Calculated properties

(101) surface of α-cristobalite SiO2 with a single-silanol density of 4.9 nm⁻², C atom (in C2H5Al; bonded to 2 H and Al) of the adsorbed product of the step O-AlMe2* + H → O-AlMe(CH2)* + H2 (earlier: AlMe3 monomer binds at O-H and loses Me as CH4), at a coverage of 0.61/nm² / r2SCAN+rVV10 (remark: the product may have lower forms) / bond length C-H 1.09 Å / bond length C-Al 1.95 Å / height above the adsorbate-free surface's top heavy atom 1.8 Å